orthorhombic FeCoB2 (Pmc21, No. 26) | r2SCAN | N(E) within ~0.4 eV of EF: 0.451 states/eV per atom | spin polarisation near the Fermi level: -39.94 % | highest spin magnetic moment among all atomic sites: 1.484 Bohr magnetons